First-principles data

| Compound | Symmetry | Functional | Remark | Mixing energy relative to Zr2As and Zr2P in the P4/nmm structure [meV atom⁻¹] |
|---|---|---|---|---|
| Zr8As3P | I4mm, No. 107 | DFT (LDA) | doubtful: it includes the strain energy of another functional's geometry | 3.849 |
| Zr8AsP3 | I4mm, No. 107 | vdW-DF3-opt2 | doubtful: it includes the strain energy of another functional's geometry | 3.314 |